| crystal | symmetry | functional | linear expansion coefficient α at 300 K from MD with a DFT-corrected force field [10⁻⁶/K] |
|---|---|---|---|
| ZrVF6 | Fm-3m | PET-OMat corrected by r²SCAN, by classical dynamics at 300 K | -5.3 |